DFT results

| compound | case | functional | remark | result |
|---|---|---|---|---|
| a-SiO2 with an areal Si-CH3 density of 4.1 per nm² | one impact of a neutral 5 eV H atom, normally incident, aim offset 0.1 Å from the highest Si atom, line passing H (1.7 Å above the top) at 1.28 Å and C (0.8 Å above the top) at 1.40 Å, slab 0 K, depth origin at the host's highest atom, increasing downward, negative above | r2SCAN molecular dynamics | one trajectory, not a mean; a learned potential made the glass | projectile depth after 0.3 fs -4.23 Å; projectile depth after 2.3 fs -3.60 Å; projectile depth after 4.4 fs -2.98 Å; projectile depth after 6.4 fs -2.35 Å; projectile depth after 8.5 fs -1.74 Å; projectile depth after 10.7 fs -1.14 Å |
| F/Si(100) at a coverage of 13.5 atoms/nm² (starting from the clean p(2×2) buckled-dimer surface) | one impact of a neutral 75 eV Ar atom, normal incidence, aimed at a point 0.1 Å from the middle of the widest gap between the top atoms, trajectory passing 1.44 Å from F 0.5 Å below the top and 0.89 Å from Si 3.5 Å below the top, slab at 0 K, depth measured down from the host's highest atom, negative above it | r2SCAN molecular dynamics | the slab is thin for this impact; one trajectory, not a mean | projectile depth after 21.5 fs 0.86 Å; projectile depth after 25.1 fs 1.50 Å; projectile depth after 32 fs 2.52 Å; projectile depth after 49.4 fs 3.24 Å; projectile depth after 166.3 fs 4.04 Å; projectile depth after 343.3 fs 3.95 Å |
| restructured bare β-Si3N4(0001) surface | one impact of a neutral 35 eV Ar atom, target at 0 K, bombarded at normal incidence, line of incidence 1.78 Å from N (0.8 Å below the surface) and 0.46 Å from Si (1.9 Å below), depth zero at the highest host atom, negative on the vacuum side | r2SCAN molecular dynamics | one trajectory, not a mean | projectile depth after 1 fs -2.12 Å; projectile depth after 6 fs -1.47 Å; projectile depth after 11 fs -0.82 Å; projectile depth after 16.2 fs -0.17 Å; projectile depth after 21.9 fs 0.46 Å; projectile depth after 24.9 fs 0.69 Å |
| clean MgO(100) surface | one impact of a neutral 25 eV Ar atom, at normal incidence, trajectory 0.62 Å from an outermost O and 1.48 Å from an outermost Mg, 0 K substrate, depths referenced to the uppermost host atom, positive downward, negative above it | r2SCAN molecular dynamics | one trajectory, not a mean | projectile depth after 84.4 fs -0.49 Å; projectile depth after 122.9 fs -1.75 Å; projectile depth after 136.2 fs -2.41 Å; projectile depth after 148.5 fs -3.06 Å; projectile depth after 172.2 fs -4.35 Å |
| hydroxylated monoclinic HfO2(-111), with 2.3 terminal OH, 2.3 bridging OH and 2.3 H2O per nm² | one impact of a neutral 50 eV Ar atom, incident along the normal, aimed at a point 0.1 Å from the highest Hf atom, on a line that passes 1.78 Å from O 1.0 Å below the top and 0.10 Å from Hf 2.1 Å below the top, slab at 0 K, depths below the host's highest atom, negative above it | r2SCAN molecular dynamics | the pseudopotentials make the closest collision's repulsion too high; one trajectory, not a mean | projectile depth after 0.8 fs -2.30 Å; projectile depth after 5 fs -1.65 Å; projectile depth after 9.2 fs -1.01 Å; projectile depth after 13.4 fs -0.36 Å; projectile depth after 17.6 fs 0.27 Å; projectile depth after 23.1 fs 0.78 Å |